{"formula": "Zr3S", "sg": "I-4", "xc": "mBEEF", "DOS within ~0.4 eV of EF [states/eV per atom]": 0.755}
{"formula": "Mo2CrRuN4", "sg": "P3m1", "case": "(11-20) surface, 5.6 Å film", "xc": "DFT-LDA", "remark": "doubtful: it includes the strain energy of another functional's geometry", "surface formation energy [J/m²]": 2.56}
{"formula": "Y2Cu7Al", "sg": "P-4m2", "case": "neutral vacancy on the copper sublattice (V_Cu) (site 2 of 5), supercell size: 40 atoms, reference: pure elements", "xc": "DFT (PBEsol)", "formation energy E_f [eV]": 0.98}
{"formula": "Ca2Pt2Cd", "case": "(010) surface slab, approximately 9 Å thick, with Pd on the outermost Pt sites", "xc": "DFT (PBEsol)", "DOS within ~0.2 eV of EF [states/eV per atom]": 0.405}
{"formula": "La8Te11S", "sg": "C2", "xc": "PET-OMat-S+D3(BJ) (machine-learned potential)", "volume per atom [Å3/atom]": 38.6}
{"formula": "KAuTe2", "sg": "P4/mbm", "xc": "DD-RSH-CAM", "calculated widest gap in the density of states around EF [eV]": 1.238, "calculated electronic gap between occupied and empty levels [eV]": 1.238}
{"formula": "Y6SbTe3S2", "sg": "C2/m", "case": "(010) slab, t_film = 18.5 Å", "xc": "HISS", "calculated energy band gap [eV]": 0.00}
{"formula": "Ca2Nb2SnGe", "sg": "Cmcm", "xc": "hybrid DFT (HSE06)", "calculated energy band gap [eV]": 0.00}
{"formula": "Rb2MgMnF6", "sg": "P4/mmm", "case": "silver-on-magnesium substitution (Ag_Mg), 1 in every 4 substituted", "xc": "hybrid DFT (HSE06)", "remark": "not the ground state; doubtful: it includes the strain energy of another functional's geometry", "substitution energy [eV]": 7.33}
{"formula": "Cs4ZnAs2", "sg": "R-3m", "case": "(11-20) surface, 12.3 Å film", "xc": "DFT (PBEsol)", "E_vac − E_VBM [eV]": 2.33}
{"formula": "Lu4Co2Sn5", "sg": "C2/m", "xc": "hybrid DFT (HSE06)", "volume per atom [Å3/atom]": 22.2}
{"formula": "In3P2As", "sg": "Pmn21", "xc": "DFT (PBEsol)", "formation energy from the elements [eV per atom]": -0.20}
{"formula": "MgHfNiCu", "sg": "F-43m", "case": "(110) slab, t_film = 6.6 Å", "xc": "SG4", "remark": "doubtful: it includes the strain energy of another functional's geometry", "surface formation energy [J/m²]": 1.74}
{"formula": "In3Au3PdSn2", "sg": "P3m1", "case": "arsenic-on-tin substitution (As_Sn) (10-fold site), 1 in every 8 substituted", "xc": "DFT (PBEsol)", "substitution energy [eV]": 0.65}
{"formula": "PtTeSe4", "case": "lithium-on-platinum substitution (Li_Pt) in a sheet, 25% Li doping", "xc": "hybrid DFT (HSE06)", "calculated widest gap in the density of states around EF [eV]": 1.074, "calculated electronic gap between occupied and empty levels [eV]": 0.000}
{"formula": "La2PdNi3Ga4", "sg": "P-4m2", "case": "neutral vacancy on the gallium sublattice (V_Ga) (site 2 of 3), supercell size: 30 atoms, reference: pure elements", "xc": "SOGGA11", "remark": "doubtful: it includes the strain energy of another functional's geometry", "formation energy E_f [eV]": 1.68}
{"formula": "MoFeGa", "sg": "P-62m", "case": "Ti substituting for Mo, 1 in 9", "xc": "DFT (r2SCAN)", "unit-cell parameter a [Å]": 6.986, "c lattice constant [Å]": 2.788, "doped-site bond distance d_avg, averaged over the 13 nearest neighbours [Å]": 2.715, "change in cell volume per atom [%]": 0.226}
{"formula": "In4P3As", "sg": "I212121", "case": "sulfur-on-arsenic substitution (S_As), 1 in every 4 substituted", "xc": "DFT-LDA", "remark": "doubtful: it includes the strain energy of another functional's geometry", "substitution energy [eV]": -0.20}
{"formula": "Ta3Nb8", "sg": "C2/m", "case": "(001) slab, t_film = 18.6 Å", "xc": "HSE12", "calculated energy band gap [eV]": 0.00}
{"formula": "LaTiO3", "sg": "R-3c", "case": "chlorine-on-oxygen substitution (Cl_O), 1 in every 18 substituted", "xc": "hybrid DFT (HSE06)", "DOS within ~0.4 eV of EF [states/eV per atom]": 0.211}
{"formula": "TiMn2Al", "sg": "Fm-3m", "xc": "DFT (PBEsol)", "DOS within ~0.4 eV of EF [states/eV per atom]": 0.723, "spin polarization around the Fermi energy [%]": -74.99, "maximum local spin moment [μB]": 1.762}
{"formula": "LaIrSbO", "sg": "P4/nmm", "xc": "DFT (PBEsol)", "DOS within ~0.4 eV of EF [states/eV per atom]": 0.349}
{"formula": "BaIrRhB2", "sg": "I-4m2", "case": "phosphorus-on-boron substitution (P_B), 1 in every 10 substituted", "xc": "optB88-vdW", "DOS within ~0.4 eV of EF [states/eV per atom]": 0.286}
{"formula": "AuCoS2", "sg": "P2/c", "xc": "DFT (PBEsol)", "volume per atom [Å3/atom]": 16.0}